DFT results

With r2SCAN, we obtain for BaNiO2 [P3121] (spins up-up-down) a largest local spin magnetic moment μ_spin of 1.423 μB.
With r2SCAN, we obtain for VOF [P41212] a largest local spin magnetic moment μ_spin of 1.645 μB.